crystal	case	functional	remark	result
Ni at the coincidence interface of Ir(111) with Al-terminated α-Al2O3(0001)	most stable site, one solute atom per 0.77 nm², matched at 3:1 surface cells, rotated by 30°, Al2O3 strained by -1.1% and -1.1%	DFT (r2SCAN)	an idealized interface, with no sites tried inside the Al2O3	shortest Ni–Ir interatomic distance involving the solute 2.65 Å; QTAIM charge of the Ni solute 0.46 e; Hirshfeld magnetic moment of the nickel solute 0.91 μB; Voronoi cell volume of the Ni solute 13.7 Å^3
Y adatom on Ru(10-10)	-	transition-state theory on PBEsol	the same calculation in r2SCAN+rVV10 missed its lab check on barriers; only a scale, as the barrier is under 3 kT	single-path hopping rate in the most favorable direction at 250 °C 7.7e+10 s⁻¹; single-path hopping rate in the most favorable direction at 400 °C 1.3e+11 s⁻¹